Simulation summary

| Formula | Space group | System | Method | d(H–As) to the closest As atom [Å] | d(H–Al) to the closest Al atom [Å] | d(H–Al) for the 2nd closest Al atom [Å] | H–Al distance (3rd to 4th nearest Al atoms) [Å] | H–As distance (2nd to 3rd nearest As atoms) [Å] | 4th shortest H–As interatomic distance [Å] |
|---|---|---|---|---|---|---|---|---|---|
| zinc-blende aluminum arsenide | F-43m, cubic | H_i defect, charge state +1 | r2SCAN | 1.54 | 1.83 | 3.16 | 3.18 | 3.22 | 3.24 |